{"compound": "SnTa2", "space_group": "P63/mmc, no. 194", "system": "using the Ta2Ga cell parameters", "method": "SCAN", "calculated band gap [eV]": 0.0}
{"compound": "Ag", "space_group": "Fm-3m", "system": "+2.4% uniaxial strain along [110]", "method": "SCAN", "remark": "doubtful: the differences between the cells may be largely numerical noise or rounding", "density of states within about 0.2 eV of the Fermi level [states/eV per atom]": 0.269, "mean Fermi velocity [10⁵ m/s]": 14.46}
{"compound": "O8Si3Sn", "space_group": "Immm, no. 71", "method": "HSE06", "remark": "doubtful: it includes the strain energy of another functional's geometry", "energy relative to the Cmmm order [meV/atom]": 10.12}
{"compound": "cubic Na3SbSe4", "space_group": "I-43m, no. 217", "system": "(001) biaxial strain, ε = +2.4%", "method": "PBE", "remark": "doubtful", "lowest optical phonon at the zone centre (negative if imaginary) [cm⁻¹]": 26.95, "mean electronic relative permittivity": 5.859, "long-wavelength refractive index (mean over directions)": 2.421}
{"compound": "Al4HfTaC5", "space_group": "R3m", "method": "PBEsol", "density [g/cm³]": 6.986, "mean distance to the nearest neighbour [Å]": 2.049, "lattice constant a [Å]": 3.276, "lattice constant c [Å]": 40.47, "mean distance from the Ta site to its 6 nearest neighbours [Å]": 2.284}
{"compound": "CdHgSTe", "space_group": "P3m1", "method": "PET-OMat-S (machine-learned potential)", "remark": "without LO-TO splitting", "highest zone-center phonon [cm⁻¹]": 241}
{"compound": "Heusler Co2MnSb", "method": "PBEsol", "mean Fermi velocity [10⁵ m/s]": 3.526, "shear modulus (Hill average) [GPa]": 75.79, "Young's modulus (Hill average) [GPa]": 199.2, "elastic constant C11 [GPa]": 237.5, "elastic constant C12 [GPa]": 149.8, "elastic constant C44 [GPa]": 109.3}
{"compound": "ScBa2NbO6", "space_group": "P4/mmm", "system": "+1.6% biaxial strain in the (001) plane", "method": "TPSS", "calculated smallest direct gap [eV]": 0.810}
{"compound": "Se5Ta2", "space_group": "Cmmm, no. 65", "method": "MACE-MPA-0 (machine-learned potential)", "formation energy [eV per atom]": -0.4}
{"compound": "FeO14Sr6V3", "space_group": "Amm2, no. 38", "method": "PBE+U", "volume [Å³ per atom]": 13}
{"compound": "PtAu", "space_group": "P4/mmm", "system": "+1% biaxial strain in the (110) plane", "method": "revPBE", "volume [Å³ per atom]": 17}
{"compound": "Cu2KNbSe4", "space_group": "Ama2, no. 40", "method": "PBE", "longest distance from Cu to its first shell of neighbours [Å]": 2.464}